Calculated properties

We ran r2SCAN meta-GGA on a neutral Zn antisite on the C site in AlZnNb4C2 (No. 187) (32-site supercell) and found that its density of electronic states g(E) within roughly 0.4 eV on either side of the Fermi level is 0.431 states/eV per atom.
When a neutral La interstitial in PtLaSb (No. 186) (24-site supercell) is calculated with HSEsol, the density of electronic states g(E) within roughly 0.4 eV on either side of the Fermi level is 0.349 states/eV per atom.
When the (100) surface of K3InBr4 (I4/mmm) (13.1 Å film) is calculated with DFT-LDA, the IP is 5.05 eV.
We ran r2SCAN+SOC on Sc substituting for Zr (next to 2 Ni and 10 Si) in Zr2NiSi3 (Fmmm) (1 in 8) and found that its density of electronic states g(E) within roughly 0.4 eV on either side of the Fermi level is 0.293 states/eV per atom.
We ran HSE06 hybrid DFT on a (0 1 0) slab of Ga2Co3Mn (No. 65) (11.9-Å-thick slab) (remark: doubtful: it includes the strain energy of another functional's geometry) and found that its surface energy σ is 1.02 J/m^2.
We ran r2SCAN meta-GGA on a substitutional Ca impurity at the Mg site in MgSrBa2 (No. 123) (substitution level 1/8) and found that its density of electronic states g(E) within roughly 0.4 eV on either side of the Fermi level is 1.226 states/eV per atom.
When the (110) surface of MoRu3Al2 (P4/mmm) (4.2 Å film) is calculated with r2SCAN meta-GGA, the E_vac − EF is 4.80 eV.
We ran WC on HfPd9Zn2 (P4/mmm) and found that its density of electronic states g(E) within roughly 0.4 eV on either side of the Fermi level is 0.798 states/eV per atom.
We ran BEEF-vdW on a neutral interstitial H atom in CuPdHf (No. 129) (24-site supercell, all Δμ = 0 relative to the elemental phases) (remark: doubtful: it includes the strain energy of another functional's geometry) and found that its energy of formation is 0.65 eV.
We ran DFT (PBEsol) on a substitutional C impurity at the N site (5-fold site) in NbCa2N3 (No. 36) (C doping level: 5.56%) and found that its net spin magnetisation per cell is 1 μB and its largest local magnetic moment (spin contribution) is 0.420 μB.
We ran DFT (PBEsol) on copper germanium telluride (No. 44) and found that its ΔEf is -0.05 eV atom⁻¹. In experiments on Cu2GeTe3 (phase not stated), the formation enthalpy is -92 kJ/mol (298 K, EMF).
When a (0 0 1) slab of Sn2Ti2Sc2N (No. 139) (14.7-Å-thick slab) is calculated with WC, the density of electronic states g(E) within roughly 0.2 eV on either side of the Fermi level is 0.724 states/eV per atom.
When a 2D form of VMg2Br6 (No. 12) (1-layer) is calculated with HSE06+D3(BJ), the electron affinity (EA) is 2.26 eV.
We ran r2SCAN meta-GGA on AlAu2Ti (No. 225) and found that its density of electronic states g(E) within roughly 0.4 eV on either side of the Fermi level is 0.563 states/eV per atom.
We ran HISS on a (001) film of Y5InTe4 (about 9 Å thick (on the ordered crystal's own axes), with Tl for the outermost In) and found that its E_vac − EF is 3.10 eV.
When a neutral W interstitial in MoTiW2Se8 (No. 25) (24-site supercell, all Δμ = 0 relative to the elemental phases) is calculated with MS-PBEl (remark: doubtful: it includes the strain energy of another functional's geometry), the energy of formation is 2.81 eV.
We ran vdW-DF-cx on a (0 0 1) slab of MoNbSi (No. 62) (4.0-Å-thick slab) and found that its calculated VBM–CBM gap is 0.00 eV.
When NaKRb2Cs8As4 (No. 44) is calculated with DFT-LDA (remark: doubtful: the average over energy may be far from the value at the Fermi level itself, and can even change the other way), the density of electronic states g(E) within roughly 0.4 eV on either side of the Fermi level is 0.577 states/eV per atom.
We ran HSE06 hybrid DFT on a substitutional Bi impurity at the Pd site (4-fold site) in palladium silicide (No. 157) (substitution level 1/18) and found that its ΔE_sub is 4.35 eV.
We ran optB88-vdW on RuBaPF (No. 129) (remark: doubtful) and found that its density of electronic states g(E) within roughly 0.4 eV on either side of the Fermi level is 0.300 states/eV per atom.
When InAl4N2P3 (R3m) is calculated with SevenNet-l3i5 (machine-learned potential), the Voigt–Reuss–Hill shear modulus is 26.86 GPa, the VRH-averaged elastic modulus E is 73.13 GPa, the elastic modulus C11 is 123.9 GPa, the elastic modulus C12 is 86.79 GPa, the elastic modulus C13 is 49.88 GPa and the elastic modulus C33 is 170.3 GPa.
We ran r2SCAN+D3(BJ)-ATM on a substitutional Cd impurity at the Ca site in calcium hexafluoroplatinate (No. 148) (substitution level 1/4) and found that its ΔE_sub is 5.40 eV.
When a neutral Br vacancy (site 1 of 3) in Rb3Mn2Br7 (I4/mmm) (24-atom cell) is calculated with mTASK (remark: not the ground state; doubtful), the net spin magnetisation per cell is 21 μB.
We ran DFT-LDA on a (0001) slab of Mo2Ta5 (No. 166) (6.5-Å-thick slab) and found that its E_vac − EF is 3.88 eV.
When a (1 1 0) slab of Ru3NbGe2 (No. 123) (10.6-Å-thick slab) is calculated with r2SCAN meta-GGA, the density of electronic states g(E) within roughly 0.2 eV on either side of the Fermi level is 0.394 states/eV per atom.
We ran HSE06 hybrid DFT on a neutral Mo antisite on the Te site (site 1 of 4) in Mo3TiTe8 (No. 8) (24-site supercell) and found that its density of electronic states g(E) within roughly 0.4 eV on either side of the Fermi level is 0.195 states/eV per atom.
We ran HSE12 on a neutral vacant Sc site (site 5 of 6) in InSc6YN8 (No. 160) (48-site supercell) (remark: doubtful: the moment doesn't fit the electron count, so bands are partly filled on this k-mesh) and found that its calculated largest energy gap near the Fermi level is 1.032 eV, its calculated HOMO-LUMO gap is 0.000 eV, its net spin magnetisation per cell is 2.555 μB and its largest local magnetic moment (spin contribution) is 0.575 μB.
When a (0 0 1) slab of MgSi2O5 (No. 63) (14.4-Å-thick slab) is calculated with HSE06 hybrid DFT, the IP is 8.44 eV.
When the (001) surface of NiCu (I41/amd) (12.2 Å film) is calculated with r2SCAN meta-GGA, the calculated VBM–CBM gap is 0.00 eV.
When half-Heusler PtTbSb is calculated with r2SCAN-L, the calculated VBM–CBM gap is 0.00 eV.
When the (001) surface of Ta2NiSi2 (C2/m) (8.0 Å film) is calculated with r2SCAN meta-GGA, the nearest-neighbor distance averaged over all atoms is 2.401 Å, the distance between the top and bottom atomic planes of the slab is 6.517 Å and the closest atom–atom distance is 2.220 Å.
We ran HISS on a thin film exposing the (10-11) face of Sr7Ba2 (around 10 Å thick, {811} surface in the parent cubic setting) (remark: doubtful: this k-mesh is coarse for a metal) and found that its E_vac − EF is 2.46 eV.